Computed values

r2SCAN molecular dynamics run on initially bare TiN(100), then modified (N replaced by 2 O: 11.2 per nm²), recoil ejection of Ti from the surface, kick along the outward normal to the Ti atom, which has 5 Ti-O bonds to the surface and lies 0.44 Å below the highest atom, 0.71 nm² cell at 0 K, one trajectory after a recoil of 11.6 eV finished: largest force drawing Ti back toward the surface = 4.87 eV/Å, Ti height change z − z_0 at the peak restoring force = 1.78 angstrom, ejection angle from the surface normal as the Ti clears the surface = 51 °, kinetic energy of Ti parallel to the surface at the moment of escape = 0.48 eV, slab kinetic energy at the moment of Ti escape = 1.51 eV, displacement of the most displaced slab atom as the titanium atom clears the surface = 1.09 angstrom